Calculated properties

Q: What does PBEsol give for hexagonal ordered InGa0.5Al0.5Se3 (space group P-6m2, no. 187) (remark: doubtful)?
A: The isotropic shear modulus μ (Hill approximation) is 19.37 GPa, the E_Hill is 52.83 GPa, the c11 is 86.21 GPa, the c12 is 69.22 GPa, the c13 is 37.35 GPa and the c33 is 122.2 GPa.

Task: estimate the PET-MAD-S 1.6+D3(BJ) (machine-learned potential) result for monoclinic ordered HgS0.25Se0.75 (space group Pm, no. 6).
Answer: isotropic shear modulus μ (Hill approximation) 12.58 GPa, E_Hill 34.85 GPa, Poisson's ratio from the Hill-averaged bulk and shear moduli 0.385, speed of sound (longitudinal, polycrystalline) 2.930 km/s, polycrystalline transverse sound velocity 1.267 km/s and θD from elastic constants 139.7 K